Compound, Case, Functional, Remark, Result
amorphous InGaZnO_x (In/Ga/Zn molar ratio 3/1/1), "O atom (bonded to 2 In, 1 Ga and 1 Zn; 3.29 Å from the defect) at an O vacancy (charge 0; the missing O was bonded to 2 In and 1 Zn; nearest metals In at 1.7 Å, Zn at 1.8 Å, In at 1.9 Å, In at 3.3 Å and Zn at 3.3 Å)", LAK on r²SCAN geometries, such values missed their lab check; a learned potential made the glass; it may ionize in a larger cell; includes a lasting rearrangement of the glass, nuclear quadrupole coupling constant C_Q of ¹⁷O -2.37 MHz
a-InGaZnO4 (cooling rate 270 K/ps), "O atom (bonded to 2 In and 2 Zn; 3.23 Å from the defect) at an O vacancy (charge 0; the missing O was bonded to 1 Ga and 2 Zn; nearest metals Ga at 1.5 Å, Zn at 1.7 Å, Zn at 1.9 Å, Ga at 2.7 Å and Ga at 2.7 Å)", DFT-r2SCAN, such values missed their lab check; a learned potential made the glass; includes a lasting rearrangement of the glass, nuclear quadrupole coupling constant C_Q of ¹⁷O 3.02 MHz; asymmetry parameter of the nuclear quadrupole interaction 0.67
amorphous InGaZnO_x (In/Ga/Zn molar ratio 4/2/3), "O atom (bonded to 1 Ga and 2 Zn; to 1 In, 1 Ga and 2 Zn without the defect; 2.74 Å from the defect) at an O vacancy (charge +2; the missing O was bonded to 1 In, 1 Ga and 2 Zn; nearest metals Zn at 2.3 Å, Zn at 2.3 Å, Ga at 2.9 Å, Ga at 3.2 Å and In at 3.7 Å)", DFT-r2SCAN, such values missed their lab check; a learned potential made the glass; includes a lasting rearrangement of the glass, nuclear quadrupole coupling constant C_Q of ¹⁷O 4.86 MHz; asymmetry parameter of the nuclear quadrupole interaction 0.88
amorphous InGaZnO_x (In/Ga/Zn molar ratio 5/1/6), "O atom (bonded to 3 In and 1 Ga; to 2 In and 1 Ga without the defect; 3.07 Å from the defect) at an O vacancy holding one H (charge +1; as H on metal; the missing O was bonded to 1 In, 1 Ga and 1 Zn; nearest metals Zn at 1.8 Å, Ga at 2.0 Å, In at 2.7 Å, Zn at 3.3 Å and Zn at 3.4 Å)", HSE06 on r²SCAN geometries, such values missed their lab check; a learned potential made the glass, nuclear quadrupole coupling constant C_Q of ¹⁷O -4.24 MHz
amorphous InGaZnO_x (In/Ga/Zn molar ratio 2/2/1), "O atom (bonded to 2 Ga and 1 Zn at 1.84 to 2.02 Å), defect-free quenched configuration #5", r²SCAN with semicore states, such values missed their lab check; a learned potential made the glass, nuclear quadrupole coupling constant C_Q of ¹⁷O 5.62 MHz
amorphous gallium zinc oxide with an atomic Ga:Zn ratio of 1:5, "O atom (bonded to 4 Zn; 2.86 Å from the defect) at an O vacancy holding one H (charge +1; as H on metal; the missing O was bonded to 4 Zn; nearest metals Zn at 1.7 Å, Zn at 2.1 Å, Zn at 2.7 Å, Zn at 2.7 Å and Ga at 3.2 Å)", HSE06 on r²SCAN geometries, such values missed their lab check; a learned potential made the glass, nuclear quadrupole coupling constant C_Q of ¹⁷O -2.53 MHz
Ga2O3 in the amorphous phase, "O atom (bonded to 3 Ga; 2.89 Å from the defect) at interstitial H (charge -1; as H on metal; nearest metals Ga at 1.6 Å, Ga at 2.8 Å, Ga at 2.9 Å, Ga at 3.0 Å and Ga at 3.2 Å)", LAK on r²SCAN geometries, such values missed their lab check; a learned potential made the glass; usually not the lowest form at this charge, nuclear quadrupole coupling constant C_Q of ¹⁷O 4.46 MHz
amorphous InGaZnO_x (In/Ga/Zn molar ratio 10/1/1), "O atom (bonded to 2 In and 1 Ga; 3.04 Å from the defect) at interstitial H (charge +1; as a hydroxyl; nearest metals In at 2.5 Å, In at 2.6 Å, In at 2.8 Å, In at 2.9 Å and In at 2.9 Å)", HSE06 on r²SCAN geometries, such values missed their lab check; a learned potential made the glass; the structure isn't a minimum in HSE06; includes a lasting rearrangement of the glass, nuclear quadrupole coupling constant C_Q of ¹⁷O 3.88 MHz
amorphous In-Ga oxide (In:Ga = 2:1), "O atom (bonded to 4 In; to 5 In without the defect; 2.65 Å from the defect) at an O vacancy holding two H (charge 0; as two H on metals; the missing O was bonded to 4 In; nearest metals In at 2.1 Å, In at 2.2 Å, In at 2.6 Å, In at 2.6 Å and In at 3.5 Å)", LAK on r²SCAN geometries, such values missed their lab check; a learned potential made the glass, nuclear quadrupole coupling constant C_Q of ¹⁷O -1.57 MHz
amorphous InGaZnO_x (In/Ga/Zn molar ratio 1/2/1), "O atom (bonded to 1 In, 1 Ga and 2 Zn; 2.63 Å from the defect) at interstitial H (charge -1; as H on metal; nearest metals Zn at 1.6 Å, In at 2.2 Å, Ga at 2.2 Å, Ga at 3.3 Å and Zn at 3.6 Å)", HSE06 on r²SCAN geometries, such values missed their lab check; a learned potential made the glass; usually not the lowest form at this charge; includes a lasting rearrangement of the glass, nuclear quadrupole coupling constant C_Q of ¹⁷O -2.89 MHz
amorphous indium gallium oxide with an atomic In:Ga ratio of 1:2, "O atom (neighbours Ga at 1.81 Å (which has 4 O), In at 2.10 Å (6 O), In at 2.11 Å (6 O); 3.83 Å from the defect) at an O vacancy (charge +2; the missing O was bonded to 1 In and 2 Ga; nearest metals Ga at 1.8 Å, Ga at 2.2 Å, In at 2.7 Å, Ga at 3.5 Å and Ga at 3.5 Å)", DFT-r2SCAN, such values missed their lab check; a learned potential made the glass; includes a lasting rearrangement of the glass, nuclear quadrupole coupling constant C_Q of ¹⁷O 5.93 MHz; asymmetry parameter of the nuclear quadrupole interaction 0.56
amorphous InGaZnO_x (In/Ga/Zn molar ratio 2/1/1), "O atom (bonded to 3 In and 1 Zn; 3.12 Å from the defect) at an O vacancy holding one H (charge +1; as H on metal; the missing O was bonded to 3 In and 1 Zn; nearest metals Zn at 1.9 Å, In at 2.1 Å, In at 2.5 Å, In at 2.6 Å and Zn at 3.5 Å)", LAK on r²SCAN geometries, such values missed their lab check; a learned potential made the glass, nuclear quadrupole coupling constant C_Q of ¹⁷O 1.57 MHz
amorphous indium zinc oxide with an atomic In:Zn ratio of 1:3, "O atom (bonded to 1 In and 3 Zn; to 2 In and 2 Zn without the defect; 2.40 Å from the defect) at an O vacancy holding one H (charge +1; as H on metal; the missing O was bonded to 1 In and 3 Zn; nearest metals In at 1.9 Å, Zn at 2.0 Å, Zn at 2.0 Å, Zn at 2.3 Å and Zn at 3.4 Å)", HSE06 on r²SCAN geometries, such values missed their lab check; a learned potential made the glass; includes a lasting rearrangement of the glass, nuclear quadrupole coupling constant C_Q of ¹⁷O -1.37 MHz
amorphous InGaZnO_x (In/Ga/Zn molar ratio 1/3/6), "O atom (bonded to 2 Ga and 1 Zn; 2.78 Å from the defect) at interstitial H (charge -1; as H on metal; nearest metals Ga at 1.6 Å, In at 2.4 Å, Zn at 2.9 Å, Ga at 2.9 Å and Ga at 3.0 Å)", DFT-r2SCAN, such values missed their lab check; a learned potential made the glass; usually not the lowest form at this charge, nuclear quadrupole coupling constant C_Q of ¹⁷O 5.37 MHz; asymmetry parameter of the nuclear quadrupole interaction 0.26
amorphous gallium zinc oxide with an atomic Ga:Zn ratio of 2:1, "O atom (bonded to 2 Ga and 1 Zn; 2.64 Å from the defect) at an O vacancy holding one H (charge +1; as H on metal; the missing O was bonded to 3 Ga; nearest metals Ga at 1.9 Å, Ga at 2.4 Å, Ga at 2.6 Å, Ga at 3.0 Å and Zn at 3.3 Å)", LAK on r²SCAN geometries, such values missed their lab check; a learned potential made the glass; includes a lasting rearrangement of the glass, nuclear quadrupole coupling constant C_Q of ¹⁷O 4.53 MHz
amorphous gallium zinc oxide with an atomic Ga:Zn ratio of 1:1, "O atom (bonded to 1 Ga and 2 Zn; 2.70 Å from the defect) at an O vacancy (charge 0; the missing O was bonded to 1 Ga and 2 Zn; nearest metals Ga at 1.4 Å, Zn at 1.6 Å, Zn at 2.2 Å, Ga at 3.1 Å and Ga at 3.5 Å)", LAK on r²SCAN geometries, such values missed their lab check; a learned potential made the glass, nuclear quadrupole coupling constant C_Q of ¹⁷O 4.60 MHz
amorphous InGaZnO_x (In/Ga/Zn molar ratio 3/1/2), "O atom (bonded to 2 In and 2 Zn; 3.52 Å from the defect) at interstitial H (charge -1; as a hydroxyl; nearest metals Ga at 2.4 Å, In at 2.6 Å, In at 2.7 Å, Zn at 3.3 Å and In at 3.6 Å)", HSE06 on r²SCAN geometries, "such values missed their lab check; a learned potential made the glass; it may ionize in a larger cell; metals trap two of the electrons, and in HSE06 such forms are almost never as stable as charge +1", nuclear quadrupole coupling constant C_Q of ¹⁷O 4.14 MHz
amorphous In-Ga-Zn oxide (In:Ga:Zn = 1:3:2), "O atom (bonded to 1 In and 2 Ga; 1.85 Å from the defect) at interstitial H (charge -1; as a hydroxyl; nearest metals Zn at 2.3 Å, Ga at 2.4 Å, Ga at 2.4 Å, In at 2.8 Å and In at 3.2 Å)", DFT-r2SCAN, "such values missed their lab check; a learned potential made the glass; metals trap two of the electrons, and in HSE06 such forms are almost never as stable as charge +1; includes a lasting rearrangement of the glass", nuclear quadrupole coupling constant C_Q of ¹⁷O 4.25 MHz; asymmetry parameter of the nuclear quadrupole interaction 0.40